Calculated properties

Crystal  System  Functional  Remark  Result
polycrystalline hcp Ru interconnect line with a 2 nm nonconducting liner  trench twice as deep as wide, 295 K, diffuse walls, grains as long as the conductor is wide  r2SCAN + a Boltzmann-Landauer line model  not checked against measurements; some of the line model's inputs missed their lab checks; the functionals differ widely on the bulk resistivity; the grain boundaries' resistance may not be converged  line resistance (10 nm trench width) 2210 Ω/μm; line resistance (15 nm trench width) 520 Ω/μm; line resistance (20 nm trench width) 215 Ω/μm; line resistance (50 nm trench width) 19.4 Ω/μm
polycrystalline face-centred cubic Au wire with a 1-nm nonconductive liner  trench twice as deep as wide, 295 K, diffuse walls, grain length three times the conductor's width  PBEsol + a Boltzmann-Landauer line model  not checked against measurements; some of the line model's inputs missed their lab checks; the grain boundaries' resistance may not be converged; the grain boundaries' resistance may depend on the cell  line resistance (12 nm trench width) 389 Ω/μm
polycrystalline C11b WSi2 interconnect line with a 1 nm nonconducting liner  trench twice as deep as wide, 295 K, diffuse walls, grains as long as the conductor is wide  LAK + a Boltzmann-Landauer line model  not checked against measurements; some of the line model's inputs missed their lab checks; the grain boundaries' resistance may depend on the cell; the grain boundaries' resistance may not be converged; another form of a grain boundary would change it  line resistance (8 nm trench width) 42900 Ω/μm; line resistance (10 nm trench width) 19300 Ω/μm; line resistance (15 nm trench width) 4920 Ω/μm; line resistance (20 nm trench width) 1950 Ω/μm; line resistance (50 nm trench width) 122 Ω/μm; line resistance (12 nm trench width) 10300 Ω/μm